Calculated properties

r2SCAN-D4/SMD//B3LYP-D4 gives the aqueous cleavage of the Si-H bond of SiH-H on an edge of a ten-atom cage cut from silicon and capped with H, as on a (100) face (a cluster model of silicon) by HF2⁻ with NH4⁺ (3 further explicit waters, etchant at 1 mol/L, its parts already together, associative path) (remark: this method missed its lab check) a relative Gibbs energy of the pre-reactive complex (25 °C, separated reactants as zero) of 34.9 kJ mol⁻¹, a free energy of TS1 with respect to the isolated reactants at 25 °C (Si–F formation with 2 H transfers) of 74.0 kJ mol⁻¹, a free energy ΔG of the reaction intermediate referenced to infinitely separated reactants (adduct, 25 °C) of 60.9 kJ mol⁻¹, a free energy of the Si–H cleavage/H-transfer transition state TS2 at 25 °C relative to the reactants at infinite separation of 77.3 kJ mol⁻¹ and a Gibbs free energy change from the separated reactants to the product complex at 25 °C of -15.5 kJ mol⁻¹. ωB97M-V/SMD//B3LYP-D4 predicts that Si–N bond scission by aqueous HF/H3PO4 in the SiN_x model cluster Si(NH2)F2-NHSiH3 (3 further explicit waters, etchant at 1 mol/L, its parts already together, associative path) (remark: this method missed its lab check) has a relative Gibbs energy of the pre-reactive complex (25 °C, separated reactants as zero) of 35.6 kJ mol⁻¹, a free energy of intermediate 1 (adduct) at 25 °C with respect to the separated reactants of -35.9 kJ mol⁻¹, a G_rel of TS2 (Si–F forming, 2 × H transfer, 25 °C, zero at isolated reactants) of 2.7 kJ mol⁻¹, a free energy of intermediate 2 (an adduct) with respect to the isolated reactants at 25 °C of -33.8 kJ mol⁻¹, a G(TS3, 2 H transfers) − ΣG(isolated reactants) at 25 °C of -28.1 kJ mol⁻¹ and a free energy of adduct intermediate IM3 with respect to the isolated reactants at 25 °C of -103.7 kJ mol⁻¹. r2SCAN+rVV10 gives antipolar orthorhombic Pbca HfO2 with cation fractions of 3.12% strontium and 3.12% tungsten (stress-free, one quasi-random Hf30SrWO64 cell) an effective coordination of Sr atoms of 6.8, an average bond length of Sr of 2.384 Å, an effective coordination of Hf atoms of 6.8, an average bond length of Hf of 2.133 Å, an effective coordination of W atoms of 6.5 and an average bond length of W of 1.981 Å. harmonic transition-state theory on r2SCAN+rVV10//rev-vdW-DF2 predicts that the reaction Rh(EtCp)(cod)* + O* → Rh(cyclo[C(CHCH3)CHCHCHCH])(cod)* + OH* on Rh(211) precovered with 7.9 O per nm² (1.78 nm² cell, cod: 1,5-cyclooctadiene) (remark: the same calculation in rev-vdW-DF2 missed its lab check on clean surfaces' barriers; the layer rearranges into a higher form than its reference, and a lower one may exist; the slab's lower magnetic state isn't used; may be too fast, as any rise to the separated fragments isn't counted) has a common logarithm of the rate constant of the forward reaction in s⁻¹ per site, at 200 °C and unit coverages of 1.0, a common logarithm of the rate constant of the forward reaction in s⁻¹ per site, at 300 °C and unit coverages of 2.9 and a common logarithm of the rate constant of the forward reaction in s⁻¹ per site, at 400 °C and unit coverages of 4.3. HSE06 on r2SCAN geometries gives an O atom (bonded to 3 In; 3.97 Å from the defect) at an O vacancy (charge +2; the missing O was bonded to 2 In and 1 Zn; nearest metals In at 2.4 Å, Zn at 2.6 Å, In at 2.8 Å, In at 3.0 Å and In at 3.1 Å) in amorphous In-Zn oxide (In:Zn = 2:1) (remark: such values missed their lab check; a learned potential made the glass) a ¹⁷O quadrupolar coupling constant C_Q of 4.84 MHz. r2SCAN+rVV10 predicts that Ni adatom on monolayer WS2, biaxial tensile strain ε = 3%, single-adatom limit (remark: this method missed its lab check on barriers) has an Ed (hopping, easiest direction) of 0.886 eV. r2SCAN gives the magnesium-hafnium pair (MgSi–HfSi) in beta-silicon nitride [#176] (in its lowest form at each charge) (remark: not checked against measurements) a trace of the relaxation volume tensor for q = -2, EF at the VBM of 21.1 Å3, a trace of the relaxation volume tensor for q = -2, EF at the CBM of 16.4 Å3, a formation energy shift per percent of tensile biaxial (001) strain, q = -2, at EF = EV of -383 meV/%, a strain derivative of the defect formation energy for uniaxial stress along [100] (tensile strain positive), charge state -2, EF at the VBM, minimum over defect orientations of -212 meV/% and a strain coefficient of the formation energy (tension positive) for uniaxial loading along [100] with free lateral relaxation, most positive over orientations, charge -2, Fermi level at EV of -33 meV/%. r2SCAN predicts that an O vacancy with added S near the interface of amorphous HfO2 on amorphous In2O3 (2.4 Å into the amorphous In2O3 from interface 1) (remark: one site in one model; a metastable level in HSE06; the glass itself may hold the carrier; includes a wider rearrangement of the stack; its depth differs with its charge; the same calculation in HSE06 missed its lab check) has a (+1/0) charge transition level above the a-In2O3 VBM of 0.37 eV. HSE06 predicts that oxygen-site nitrogen (NO) in HZO (HfZrO4) [#7] (on the O site with 2 Hf + 2 Zr neighbours at a mean 2.19 Å, and after taking an electron on the O site with 2 Hf + 2 Zr neighbours at a mean 2.19 Å, net spin 0 μB at charge +5 and 1 μB at charge +4, in a metastable form at charge +4) (remark: it has rearranged away from the named sites; one charge is never the lowest (negative U); an unsure charge correction; a lower structure may be missing; the host also self-traps holes; such values missed their lab check) has a full width at half maximum of the emission band at 0 K for hole capture at charge +4 of 0.47 eV. ωB97M-V/C-PCM//B3LYP-D4 gives H3PO4 + Si(OH)2(CF3)(OSiH3) → Si(OH)2(CF3)(OP(O)(OH)2) + SiH3(OH) in water (undissociated molecules at 1 mol/L in pure water, no explicit solvent) (remark: checked against only a few measurements) a Gibbs free energy change for the reaction at 25 °C of 24.0 kJ mol⁻¹. r2SCAN+rVV10//rev-vdW-DF2 gives HCl adsorbed on silicon-terminated PtSi(011) (lattice axes b < a < c) with a precoverage of 10.1 F per nm² (1.58 nm² cell) (remark: the same calculation in rev-vdW-DF2 missed its lab check on clean surfaces; the surface itself rearranges; the layer rearranges into a lower form than its reference; an adsorbed state may be short-lived; the layer has a lower arrangement that the search missed; may include a further rebuilding of the surface) an adsorption energy (negative values indicate binding) of -0.16 eV and a ΔE_ads relative to the clean surface (positive = weaker adsorption) of 0.11 eV. binary-encounter-Bethe (BEB) theory on Hartree-Fock orbitals with an ωB97M-V threshold gives gaseous NbCl5(C2H4) (name: pentachloro(ethylene)niobium) (remark: not checked against measurements) a Maxwell-averaged electron ionisation rate coefficient ⟨σv⟩ at Te = 2 eV of 3.1e-16 m³/s, a Maxwell-averaged electron ionisation rate coefficient ⟨σv⟩ at Te = 3 eV of 3.3e-15 m³/s, a Maxwell-averaged electron ionisation rate coefficient ⟨σv⟩ at Te = 5 eV of 2.6e-14 m³/s and a Maxwell-averaged electron ionisation rate coefficient ⟨σv⟩ at Te = 10 eV of 1.5e-13 m³/s. collision-limit rate theory on ωB97M-V//ωB97X-D3(BJ) predicts that the gas-phase proton-transfer reaction TiH3F + H2 → TiH4 + HF (remark: this method missed its lab check on rates; no saddle was found, and the real rate may be far lower) has an upper-bound log₁₀[k∞(100 °C)/(cm³ molec⁻¹ s⁻¹)] of -41.2, an upper-bound log₁₀[k∞(200 °C)/(cm³ molec⁻¹ s⁻¹)] of -34.3, an upper-bound log₁₀[k∞(300 °C)/(cm³ molec⁻¹ s⁻¹)] of -29.8 and an upper-bound log₁₀[k∞(400 °C)/(cm³ molec⁻¹ s⁻¹)] of -26.7. HISS gives N replacing O near the interface of SiO2 on the polar Al0.25Ga0.75N surfaces (2.5 Å into the amorphous SiO2 from interface 2, the N face, (000-1), of Al0.25Ga0.75N against SiO2, at a site bonded to 2 Si) (remark: one site in one model; the same calculation in HSE06 missed its lab check) an ε(+1/0) − E_VBM, Al0.25Ga0.75N of 1.68 eV and an ε(0/-1) − E_VBM, Al0.25Ga0.75N of 2.85 eV. r2SCAN+rVV10 gives selenium-site tellurium (TeSe) in rhombohedral bismuth selenide [#166] (on the 6c site with 3 Bi neighbours at a mean 2.85 Å) a tellurium Bader net charge at a total defect charge of 0 of -0.38 e. LAK on r2SCAN geometries gives S-substituted InSb (F-43m, 3.12% S occupancy on the Sb site, 4.5×10²⁰ cm⁻³) (periodic array of neutral dopants, at the undoped r2SCAN+rVV10 lattice, no spin-orbit coupling) (remark: the same calculation in HSE06 missed its lab check) a rigid-band blue shift of the absorption edge of the undoped host at the same electron density of 0.936 eV, an optical mass m_opt of the unperturbed host bands filled to the same electron concentration of 0.185 m₀ and an unscreened ħω_p (undoped host, rigid bands, same electron concentration) of 1.83 eV. r2SCAN ΔSCF on HSE06 geometries gives a Si atom (bonded to 1 H at 1.43 Å and 3 O at 1.60 to 1.64 Å; bonded to the added H; 3.0 Å into the amorphous SiO2 from the interface) at interstitial H (charge -1; 2.5 Å into the amorphous SiO2 from the interface) in a stack of amorphous SiO2 with an amorphous Hf0.5Zr0.5O2 overlayer (remark: atoms' shifts narrowly missed their lab check; one small model of the interface; the frozen core made Si's shifts 12% too large in test molecules; not converged with the cell's size) a Si 2p core-level shift relative to the same atom in the defect-free structure of -0.98 eV. transition-state theory on RPBE with r2SCAN+rVV10's prefactor gives an isolated Zn adatom on Nb(110) (remark: the same calculation in r2SCAN+rVV10 missed its lab check on barriers; only a scale, as the barrier is under 3 kT) a hopping rate per path in the easiest direction at 250 °C of 1.3e+11 s⁻¹ and a hopping rate per path in the easiest direction at 400 °C of 2.1e+11 s⁻¹. r2SCAN gives an O atom (bonded to 2 In and 2 Zn at 1.94 to 2.34 Å) in amorphous In-Zn-O with In:Zn = 1:2 (defect-free, quenched sample 6) (remark: such values missed their lab check; a learned potential made the glass) a ¹⁷O quadrupolar coupling constant C_Q of -2.10 MHz and a η (EFG) of 0.65. ωB97M-V//r2SCAN+rVV10 with a CCSD(T) cluster correction predicts that the ligand transfer F* + HCOOH → HCOO* + HF, which hands HCOO to a top Si atom (originally bonded to 3 O and 1 F) on α-cristobalite SiO2(101) with 4.9 F per nm² (1.63 nm² cell) (remark: r2SCAN+rVV10 missed its lab check on barriers) has an intrinsic barrier from the adsorbed state of 1.00 eV, a TS energy relative to separated reactants of 0.58 eV, a reverse activation barrier relative to the adsorbed products of 0.49 eV and an overall energy barrier, desorption included (largest energy rise from any state to any later state) of 1.00 eV. transition-state theory on PBEsol with r2SCAN+rVV10's prefactor predicts that an adsorbed Mg monomer at a type-B step (triangular microfacet) on Al(111) (remark: the same calculation in r2SCAN+rVV10 missed its lab check on barriers; only a scale, as the barrier is under 3 kT) has a jump rate per path over the step edge to the lower terrace at 400 °C of 1.1e+11 s⁻¹. harmonic transition-state theory on RPBE//rev-vdW-DF2 gives the step H2* + F* → HF* + H* on Mo(321) with a preadsorbed F coverage of 10.8 nm⁻² (1.11 nm² cell) a common logarithm of the rate constant of the forward reaction in s⁻¹ per site, at 200 °C and unit coverages of -0.9, a common logarithm of the rate constant of the forward reaction in s⁻¹ per site, at 300 °C and unit coverages of 1.0, a common logarithm of the rate constant of the forward reaction in s⁻¹ per site, at 400 °C and unit coverages of 2.3 and a 300 °C reverse rate constant per site at unit coverages, log10(k/s⁻¹) of 4.0. r2SCAN predicts that tellurium-site fluorine (FTe) in zinc blende cadmium telluride [#216] (charge +1, atom: Cd with 1 F at 2.22 Å and 3 Te at 2.82 to 2.89 Å, 2.2 Å from the defect) has a ground-state partial charge on cadmium from Bader analysis of 0.81 e and a defect-induced change in the Bader charge on cadmium of 0.21 e. ωB97M-V/SMD//B3LYP-D4 predicts that aqueous-phase scission of the silicon–germanium bond in Si(OH)3-Ge(GeH3)3 (a molecular model for SiGe) by the F⁻ ion (3 further explicit waters, etchant at 1 mol/L, associative path) (remark: this method missed its lab check; ωB97M-V's barriers for Ge and SiGe are far above those from measured etch rates) has a Gibbs energy of activation at 25 °C taken as the largest increase from the reactants or any preceding minimum of 38.0 kJ mol⁻¹, a log10 of the Eyring rate constant per bond (s⁻¹) at 25 °C and 1 M etchant of 6.1 and a log_10 of the per-bond second-order Eyring rate constant (M⁻¹ s⁻¹) at 25 °C in the dilute limit of 6.1.